interstitial O near the interface of amorphous HfO2 on amorphous InGaZn4O7 (7.1 Å into the amorphous InGaZn4O7 from interface 1, bonded to 1 In + 1 O + 1 Zn at charge 0, bonded to 1 Ga + 1 In + 1 Zn at charge -2) was studied in DFT-HSE06 (remark: one site in one model; the defect moves or rebonds away from this site; this method missed its lab check), where its one third of the trace of the 17O hyperfine tensor A, atom with the most spin, charge state -1 equals -61.3 MHz.
Within DFT-HSE06, interstitial-type O defect near the boundary of non-crystalline Al$_{2}$O$_{3}$ on non-crystalline InGaZn$_{4}$O$_{7}$ (host a-Al$_{2}$O$_{3}$, depth from interface 2: 5.4 Å, bonded neighbors: 1 O at q = +2, 4 Al at q = -2) (remark: one site in one model; this method missed its lab check) is found to have a one third of the trace of the 17O hyperfine tensor A, atom with the most spin, charge state +1 of -46.5 MHz.
interstitial-type O defect near the boundary of non-crystalline Al$_{2}$O$_{3}$ on non-crystalline InGaZnO$_{4}$ (on the a-InGaZnO$_{4}$ side, 0.5 Å from interface 1, bonds: 1 O at charge +2, 2 Ga and 1 Zn at charge -2) was studied in DFT-HSE06 (remark: one site in one model; this method missed its lab check), where its one third of the trace of the 17O hyperfine tensor A, atom with the most spin, charge state +2 equals -47.5 MHz.
a Ga vacancy with added H near the interface of amorphous SiO2 on amorphous InGaZnO4 (model 2) (2.4 Å into the amorphous InGaZnO4 from interface 1) was studied in DFT-HSE06 (remark: one site in one model; this method missed its lab check), where its one third of the trace of the 17O hyperfine tensor A, atom with the most spin, charge state +2 equals -42.2 MHz.
Within DFT-HSE06, a Ga vacancy with 2 added H near the amorphous Al$_{2}$O$_{3}$/amorphous InGa$_{3}$Zn$_{2}$O$_{8}$ interface (2.2 angstroms inside the InGa$_{3}$Zn$_{2}$O$_{8}$ (amorphous) from interface 1) (remark: one site in one model; this method missed its lab check) is found to have a one third of the trace of the 17O hyperfine tensor A, atom with the most spin, charge state +3 of -41.8 MHz.